Simulation summary

Ag2GeSe4Zn in No. 82 / r2SCAN / formation energy from the elements: -0.4 eV atom⁻¹
MnNi5 in C2/m / r2SCAN / formation energy from the elements: -0.1 eV atom⁻¹
Ba3Ga4O9 in No. 2 / HSE06+D3 / formation energy from the elements: -2.5 eV atom⁻¹
Ag2CdSnTe4 in No. 82 / HSE06 / formation energy from the elements: -0.3 eV atom⁻¹
Be2MnSi in No. 160 / PBEsol / formation energy from the elements: -0.1 eV atom⁻¹
La4OZn2 in No. 227 / r2SCAN+rVV10 / formation energy from the elements: -1.1 eV atom⁻¹
Hg3Mg4Sn in No. 123 / r2SCAN / formation energy from the elements: -0.2 eV atom⁻¹
FeIn12O28V3 in No. 44 / r2SCAN / formation energy from the elements: -1.9 eV atom⁻¹
Lu16O64PV15 in No. 119 / r2SCAN / formation energy from the elements: -3.2 eV atom⁻¹
N3OTi4 in No. 221 / r2SCAN / formation energy from the elements: -2.1 eV atom⁻¹
Cl9Rb3Sb2 in No. 62 / r2SCAN+rVV10 / formation energy from the elements: -1.7 eV atom⁻¹
KO3U in No. 221 / r2SCAN / formation energy from the elements: -3.2 eV atom⁻¹ [measured: formation enthalpy = -1522.9 kJ/mol (powder, 298.15 K, solution calorimetry)]
Sc2GaTe in P63/mmc / r2SCAN+rVV10 / formation energy from the elements: -0.9 eV atom⁻¹
Ta2Mo2C3 in C2/m / r2SCAN / formation energy from the elements: -0.4 eV atom⁻¹
Gd16Bi15AlO48 in R3 / r2SCAN / formation energy from the elements: -2.5 eV atom⁻¹
Sn5Sr3 in No. 63 / r2SCAN / formation energy from the elements: -0.6 eV atom⁻¹